Calculated properties

Task: estimate the mBEEF result for Cr2Co [Fd-3m] (-0.5% biaxial strain in the (111) plane) (remark: doubtful: the average over energy may be far from the value at the Fermi level itself, and can even change the other way).
Answer: density of electronic states g(E) within roughly 0.2 eV on either side of the Fermi level 0.862 states/eV per atom

Task: estimate the LDA result for ZrVCr4 [F-43m].
Answer: bulk modulus B_0 233 GPa

Task: estimate the rVV10 result for scandium oxychloride (ScOCl) [No. 59].
Answer: cell volume per atom 19 Å3/atom

Task: estimate the WC result for H6K2Zr [No. 189].
Answer: average electron effective mass 1.51 m0